First-principles data

## CaZrV₂O₈(100) surface in #119, film 7.0 angstroms in thickness
HISS+SOC results
calculated smallest direct gap: 5.202 eV

## Fe₆Co, thin film exposing the (112̄0) face, roughly 10 Å in thickness, a {321} face of the cubic parent, outermost iron substituted with manganese
DFT (PBEsol) results
net moment: 2.39 μB per atom

## Ba₂ThAg₂Se₅ in #12, point defect La_Ba, 1-in-6 replacement
rev-vdW-DF2 results
remark: doubtful: it includes the strain energy of another functional's geometry
substitution energy: 0.54 eV

## Ti₅Mo₃Al₄N₄ in #156
DFT (PBEsol) results
elastic constant C33: 324.0 GPa
elastic constant C44: 141.2 GPa
Poisson's ratio (Hill average): 0.226